Computed values

Crystal; Symmetry; Case; Functional; Remark; Result
Ga₆IrTeSe; P6̄2c; -; LDA; doubtful; density of states N(E) averaged over approximately E_F ± 0.4 eV 0.321 states/eV per atom
V₂Nb₂S₅Se₃; Pm; NSP calculation; rev-vdW-DF2; -; "density of states N(E) averaged over approximately E_F ± 0.4 eV 0.624 states/eV per atom; energy relative to the ferromagnetically initialized configuration 8.70 meV per V atom"
W₂VSnS₈; Imm2; (010) in-plane biaxial strain of -1.5%; r2SCAN+rVV10; -; "density of states N(E) averaged over approximately E_F ± 0.4 eV 0.206 states/eV per atom; spin polarization ratio near the Fermi energy 33.01 %; highest spin magnetic moment among all atomic sites 1.252 μB"
TaWMo₂S₈; Cm; (100) in-plane biaxial strain of -1.2%; LDA; -; density of states N(E) averaged over approximately E_F ± 0.4 eV 0.278 states/eV per atom